First-principles data

[TASK] interstitial hydrogen close to the interface of SiO2 with the (11-20) face of 4H-SiC, d = 2.2 Å from interface 1 into a-SiO2, bonding: 1 O (q = +1), 1 O (q = -1) (remark: one site in one model; one charge is only metastable; includes a wider rearrangement of the stack; the defect moves or rebonds away from this site; the H stays a proton, with its electrons on the stack's own atoms; its depth differs with its charge; the same calculation in HSE06 missed its lab check): E_t − E_v (+1/0), 4H-SiC = 3.85 eV